Computed values

Cu3Au-type PdCu3 | PBE | density of electronic states g(E) within roughly 0.2 eV on either side of the Fermi level: 0.374 states/eV per atom | mean magnitude of the group velocity on the Fermi surface: 6.996 10⁵ m/s
brucite MgH2O2 [P-3m1, no. 164] | PBE+D3 | E_form: -1.86 eV per atom [observed: formation enthalpy -924.2 kJ/mol (298 K, crystalline)]